Ba2ScTaO6 (space group P4/mmm) / SevenNet-l3i5 (machine-learned potential) / lowest optical phonon at the zone centre (negative if imaginary) -122.2 cm⁻¹
PbSb2O6 (lead metaantimonate) (space group R3) / DFT-PBEsol / lowest optical phonon at the zone centre (negative if imaginary) 70.13 cm⁻¹
wurtzite GaAs (space group P63mc), +3% biaxial strain in the (0001) plane, other dimensions held / MACE-MPA-0 (machine-learned potential) / lowest optical phonon at the zone centre (negative if imaginary) 58.46 cm⁻¹
ordered GaP0.5As0.5 (space group P3m1), at p = 4.5 GPa / DFT-PBE / lowest optical phonon at the zone centre (negative if imaginary) 58.71 cm⁻¹
Ga2In2SSe3 (space group P3m1) / PET-MAD-S 1.6+D3(BJ) (machine-learned potential) / lowest optical phonon at the zone centre (negative if imaginary) 20.19 cm⁻¹
ZrPbSr2O6 (space group Fm-3m), at p = 5 GPa / SevenNet-0 (machine-learned potential) / lowest optical phonon at the zone centre (negative if imaginary) -194.1 cm⁻¹
AlGaInP3 (space group P3m1), (0001) plane strained biaxially by -1% / DFT-PBEsol / lowest optical phonon at the zone centre (negative if imaginary) 57.93 cm⁻¹
Hf2S3Se, sheet, +0.75% uniaxial strain in its plane, at right angles to a shortest lattice vector / DFT-PBE / lowest optical phonon at the zone centre (negative if imaginary) 51.34 cm⁻¹
Fe2CoPd (space group P4/mmm) / DFT (LDA) / lowest optical phonon at the zone centre (negative if imaginary) 136.8 cm⁻¹
SrTiO3 (space group P4mm), +0.8% biaxial strain in the (001) plane / MACE-MPA-0 (machine-learned potential) / lowest optical phonon at the zone centre (negative if imaginary) -134.2 cm⁻¹
GeC (germanium carbide) (space group P6_3/mmc) / GFN1-xTB (tight binding) (remark: doubtful: it relaxed to a cell whose proportions differ from the given one's by over 8%) / lowest optical phonon at the zone centre (negative if imaginary) 19.27 cm⁻¹
half-Heusler BiNiMg (space group F-43m), at p = 1 GPa / DFT-PBE / lowest optical phonon at the zone centre (negative if imaginary) 151.4 cm⁻¹